Calculated properties

We ran HSEsol on Y₄HfTi₂SnO₁₄ (C2/m, no. 12) (remark: doubtful: it includes the strain energy of another functional's geometry) and found that its energy relative to the composition-weighted average of Y₄Ti₃SnO₁₄ and Y₄Hf₃SnO₁₄ in their R3̄m forms is 0.820 meV atom⁻¹.